DFT results

Task: estimate the r²SCAN result for Sr3Ti2VN6 [P4/nmm, tetragonal].
Answer: D_calc 4.79 g cm⁻³, energy above the convex hull of competing phases 46 meV/atom, E_coh per atom 5.51 eV per atom and DOS at E_F 0.09 per eV per atom

Task: estimate the r²SCAN result for Co5Cu3Be6 [P4/mmm].
Answer: D_calc 6.96 g cm⁻³, energy above the convex hull of competing phases 46 meV/atom, E_coh per atom 4.28 eV per atom and DOS at E_F 0.40 per eV per atom

Q: What does r²SCAN give for Li2Pt5Al [Pbam, orthorhombic]?
A: The D_calc is 15.10 g cm⁻³, the energy above the convex hull of competing phases is 45 meV/atom, the E_coh per atom is 5.09 eV per atom and the DOS at E_F is 0.36 per eV per atom.

Task: estimate the r²SCAN+U result for V3O4 [P-1].
Answer: D_calc 4.92 g cm⁻³, energy above the convex hull of competing phases 22 meV/atom and DOS at E_F 0.05 per eV per atom

Q: What does r²SCAN give for AlNb3O6 [R3m, rhombohedral]?
A: The D_calc is 5.55 g cm⁻³, the energy above the convex hull of competing phases is 76 meV/atom, the E_coh per atom is 6.68 eV per atom and the DOS at E_F is 0.14 per eV per atom.

Q: What does r²SCAN give for Sr3Y2Sb4 [I-4, tetragonal]?
A: The D_calc is 5.04 g cm⁻³, the energy above the convex hull of competing phases is 101 meV/atom and the E_coh per atom is 3.87 eV per atom.

Q: What does r²SCAN+D4 give for Bi2PoTe2 [R-3m, rhombohedral]?
A: The D_calc is 8.10 g cm⁻³ and the energy above the convex hull of competing phases is 22 meV/atom.

Task: estimate the r²SCAN+rVV10 result for Sn2(PO4)F [P2_1/c, monoclinic] (NM calculation).
Answer: D_calc 4.38 g cm⁻³ and E_coh per atom 4.93 eV per atom

Q: What does r²SCAN+rVV10 give for Sn2NbTe6 [Pc, monoclinic]?
A: The D_calc is 6.52 g cm⁻³, the energy above the convex hull of competing phases is 32 meV/atom, the E_coh per atom is 3.50 eV per atom and the DOS at E_F is 0.22 per eV per atom.

Q: What does r²SCAN+rVV10 give for Ta2NiO4Se2 [Cmmm, orthorhombic]?
A: The D_calc is 7.69 g cm⁻³, the energy above the convex hull of competing phases is 93 meV/atom and the E_coh per atom is 6.35 eV per atom.

Task: estimate the r²SCAN result for NbMn2Rh3 [P-6m2, hexagonal].
Answer: D_calc 9.70 g cm⁻³, energy above the convex hull of competing phases 166 meV/atom, E_coh per atom 5.17 eV per atom and DOS at E_F 0.66 per eV per atom

Task: estimate the r²SCAN+U result for CaTi4O8 [P-1].
Answer: D_calc 3.45 g cm⁻³ and energy above the convex hull of competing phases 76 meV/atom